RPBE//rev-vdW-DF2 gives bond scission in Si<sub>2</sub>H<sub>6</sub>* yielding SiH<sub>3</sub>SiH<sub>2</sub>* + H* on Si-terminated TaSi<sub>2</sub>(10-12) after adsorption of an additional 11.8 Si atoms nm⁻² (surface cell area 1.53 nm²) (remark: not checked against measurements) a reaction energy at infinite separation of the adsorbed species of -1.30 eV.
RPBE//rev-vdW-DF2 gives the reaction Ni(dmap)2* → Ni(dmap)* + dmap* on Al/Ni-terminated NiAl(110) precovered with 21.9 Ni per nm² (1.64 nm² cell, dmap: 1-dimethylamino-2-propoxide) (remark: may include the slab's own magnetism; the program warned about an electronic state; the clean surface was searched harder than the layer; DFT didn't follow the whole path; it binds differently on the clean surface; the clean surface's value is doubtful) a transition-state destabilization relative to the clean surface, both energies referenced to the gas (positive = less stable) of -0.93 eV.